Computed values

Within rev-vdW-DF2, the band of the O-H stretch of OH bonded to two Al (the higher in wavenumber of 2 such; 3 modes per cell) at the reacting site before the step O-H* + MoCl5 → O-MoCl4* + HCl on hydroxylated α-Al2O3(0001), with 15.3 bridging OH per nm² (1.4 nm² cell) (remark: such values missed their lab check in r2SCAN+rVV10) is found to have an intensity-weighted band center in the harmonic approximation of 3732 cm^-1. Within r2SCAN + SOC, LaCu₂Ge₂ in I4/mmm, tetragonal (r2SCAN-relaxed structure) is found to have a ballistic-limit conductance per cross-sectional area, current crossing the (001) plane of 0.504 ×10¹⁵ S/m², a ballistic-limit conductance per cross-sectional area, current crossing the (100) plane of 0.458 ×10¹⁵ S/m², a ballistic-limit conductance per cross-sectional area, current crossing the (110) plane of 0.438 ×10¹⁵ S/m², a ballistic-limit conductance per cross-sectional area, current crossing the (101) plane of 0.474 ×10¹⁵ S/m² and a ballistic-limit conductance per cross-sectional area, current crossing the (111) plane of 0.451 ×10¹⁵ S/m². Within DFT-PBEsol, interstitial F at the (112)[1-10] symmetric tilt grain boundary in C11b MoSi2 (number of solute atoms per unit GB area = 1.22 nm⁻²) (remark: not checked against measurements) is found to have a segregation energy from the same sort of site in bulk MoSi₂ (negative if bound) at the most stable site of -3.38 eV. Within RPBE//rev-vdW-DF2, the reaction Ru(C6H6)(chd)* → Ru(cyclo[CCHCHCHCHCH])(chd)* + H* on Ru(0001) precovered with 7.5 NH per nm² (1.59 nm² cell, chd: 1,3-cyclohexadiene) (remark: the reactant is unbound in this method, so this means little) is found to have a forward barrier E_a,fwd, referenced to the adsorbed reactant of 1.43 eV. Within ωB97X-D3(BJ), the RhCl(PF₃)₂···CH₃CH₂I precursor complex on the gas-phase oxidative-addition pathway to Rh(C₂H₅)ClI(PF₃)₂ (singlet spin state) is found to have a r_C–I (bond cleaved in the reaction) of 2.13 Å, a MBO(C–I) for the bond broken during the reaction of 0.99, a Rh-C bond distance (bond that forms during the reaction) of 3.79 Å, a Rh-C Mayer bond order (bond formed by the reaction) of 0.00, a Rh-I bond distance (bond that forms during the reaction) of 2.65 Å and a Rh-I Mayer bond order (bond formed by the reaction) of 0.55. A recoil event initiated on the silicon sublattice of Si in Fd3̄m, cubic (one simulation of a primary knock-on atom with 4 bonds to silicon, 0 K cell of 144 atoms, launched with 10.9 eV roughly 3° off [1̄1̄1̄] and 69° from head-on toward a bonded neighbor, launch line passing 2.0 Å from the silicon atom 4.0 Å ahead) was studied in r2SCAN molecular dynamics, where its time of maximum potential energy equals 90.0 fs, its displacement of the primary knock-on atom from its lattice site at maximum potential energy equals 4.07 Å and its minimum Si–Si distance reached in the cell equals 2.21 Å. Within scalar-relativistic r2SCAN, an isolated pair of neutral Ag and Cs atoms (lowest electronic state found, spin-unrestricted) is found to have a N_α − N_β at R = 2.6 Å of 0.00. Y-substituted m-phase HfO₂ (P21/c) with an Y cation fraction of 6.25% and a compensating O-vacancy fraction of 1.56% (lattice-matched to the polar phase's (111) plane under +3% biaxial strain, own minimum-energy orientation, cation disorder from a single Hf₃₀Y₂O₆₃ SQS) was studied in r2SCAN+rVV10, where its CN_eff(Y) equals 6.3, its mean bond length at Y sites equals 2.242 Å, its CN_eff(Hf) equals 6.6, its mean bond length at Hf sites equals 2.127 Å, its CN_eff(O) equals 3.4 and its mean bond length at O sites equals 2.130 Å.